Simulation summary

According to SCAN+rVV10, AuCs2Br [R3m, No. 160] (remark: doubtful) has a hole conductivity effective mass (directional harmonic mean) of 6.801 m0.
According to DFT-PBEsol, BiMgTlBr6 [P312, No. 149] has a hole conductivity effective mass (directional harmonic mean) of 1.865 m0, a Hill shear modulus of 6.06 GPa, a VRH Young's modulus of 16.20 GPa, a second-order elastic constant C11 of 32.86 GPa and a second-order elastic constant C12 of 19.06 GPa.